First-principles data

ScNiZn3 intermetallic [Pm-3m, no. 221] / r2SCAN meta-GGA / unscreened free-carrier plasma energy ħω_p: 3.07 eV / energy of the lowest plasmon mode: 13.39 eV / LSPR quality factor −ε′/ε″ (λ = 633 nm): 0.78 / solar absorptance αs (opaque): 36 % / daylight transmission at 10 nm thickness: 36 % / ⟨ε2^inter⟩ (800–2500 nm): 48